dicesium manganese tetrachloride in I4/mmm by hybrid DFT (HSE06) (remark: not the ground state) → hole mass (harmonic mean over directions) 0.645 m_e, shear modulus (Hill average) 8.51 GPa, Young's modulus (Hill average) 22.10 GPa, elastic constant C11 34.18 GPa, elastic constant C12 10.22 GPa, elastic constant C13 10.89 GPa
C2H8MgN2O4S2 in P21/c by r2SCAN+D3(BJ) → electron effective mass 0.84 electron masses
ScIn3C3 in P63/mmc by GW (G0W0 from r2SCAN) → calculated band gap 0.99 eV
PbCdF4 in P4/mmm, external pressure of 20 GPa by hybrid DFT (HSE06) → electron effective mass 0.44 electron masses